## Pt2PdZn4 [I4/mmm, tetragonal], Li_{Zn}, 1 in 16
DFT (PBEsol) results
substitution energy: -0.2 eV

## MoNiAl10 [R-3, rhombohedral], Co_{Ni}, 1 in 4
DFT (r2SCAN) results
lattice constant a: 4.886 Å
lattice constant c: 25.94 Å
mean distance from the doped site to its 12 nearest neighbours: 2.725 Å
change in volume per atom: -0.351 %

## ScHf2Co4Si4 [C2/m, monoclinic], Sc_{Hf}⁰, 33-atom cell, from the pure elements
MACE-MPA-0 (machine-learned potential) results
formation energy: 0.2 eV

## CaAg2GeS4 (100) surface [I222, orthorhombic], 10.2 Å film
DFT (PBEsol) results
electron affinity: 4.5 eV

## RbZnI3 (001) surface [C2/m, monoclinic], 5.8 Å film
EV93 results
electron affinity: 2.0 eV

## AlSiCN [P3m1, trigonal], Bi_{Si}, 1 in 18
TM results
remark: doubtful: it includes the strain energy of another functional's geometry
substitution energy: 6.8 eV

## Hf6GaSb2 (10-10) surface [P-62m, hexagonal], 6.5 Å film
DFT (r2SCAN) results
density of states within about 0.2 eV of the Fermi level: 1.042 states/eV per atom

## MgAuBiTe3 (100) surface [P21/m, monoclinic], 8.4 Å film
HSE12s results
remark: doubtful: the smearing may have much effect on the result
density of states within about 0.2 eV of the Fermi level: 0.111 states/eV per atom